BaSrAm2O6 [P21/m] by DFT-r2SCAN → effective mass of holes at 15° to the a-axis 1.6 mₑ, hole effective mass at 15 degrees from the direction perpendicular to the ab plane 4.4 mₑ
Tl₂ScGaCl₆ [R3̄] by r2SCAN+rVV10 → in-plane (ab) hole effective mass 1.2 mₑ, c-axis hole effective mass 1.6 mₑ
C₁₈H₂₄K₂O₈S₂ [P1̄] by r2SCAN+rVV10 → hole effective mass at 11° from [11̄0] 6.9 mₑ, hole effective mass m_h* at 12° from [001] 27 mₑ
AgNi₂TeO₆ [P1] by r2SCAN+U → effective hole mass along a direction 5 degrees from the crystallographic b axis 0.99 mₑ, m_h at 18° to the (100) plane normal 2.1 mₑ, hole effective mass at 18° from [101̄] 9.6 mₑ
Cs₂GeI₂Br₄ [I4/mmm] by r2SCAN+rVV10 → in-plane (ab) hole effective mass 1.6 mₑ, c-axis hole effective mass 0.75 mₑ
BaNbVO₆ [P3] by DFT-r2SCAN → in-plane (ab) hole effective mass 2.2 mₑ, c-axis hole effective mass 3.0 mₑ
Mg₂Ga₂Se₃S₂ [P3̄m1] by r2SCAN+rVV10 → in-plane (ab) hole effective mass 0.95 mₑ
Na₃Ga₃GeO₈ [R3̄m] by DFT-r2SCAN → in-plane (ab) hole effective mass 1.2 mₑ
Ag₃OsCl₂F₆ [C2/m] by DFT-r2SCAN → hole effective mass at 19° from [101] 1.5 mₑ, hole effective mass along the b axis 2.0 mₑ, hole effective mass at 33° from [101̄] 10 mₑ
Th₂Ta₂O₉ [C222₁] by DFT-r2SCAN → hole effective mass along the b axis 1.7 mₑ, c-axis hole effective mass 4.5 mₑ, hole effective mass along [100] 8.1 mₑ
C₁₇H₁₄ClN₃O₄ [C2/c] by r2SCAN+rVV10 → c-axis hole effective mass 3.7 mₑ, hole effective mass perpendicular to the bc plane 32 mₑ
K3Cd2OsO6 [C2/m] by DFT-r2SCAN → hole effective mass along [100] 0.95 mₑ
BaRuO₄ [P2₁/c] by DFT-r2SCAN → c-axis hole effective mass 11 mₑ, hole effective mass along the b axis 30 mₑ
K₂PbPuCl₈ [Pmmm] by r2SCAN+rVV10 → hole effective mass along [100] 1.9 mₑ, hole effective mass along the b axis 2.5 mₑ, c-axis hole effective mass 7.3 mₑ
NdAsO4 [I41/a] by DFT-r2SCAN → in-plane (ab) hole effective mass 4.5 mₑ, c-axis hole effective mass 6.6 mₑ
K₂SiAs₂ [Ibam] by r2SCAN+rVV10 → c-axis hole effective mass 0.44 mₑ, hole effective mass along the b axis 2.1 mₑ, hole effective mass along [100] 6.2 mₑ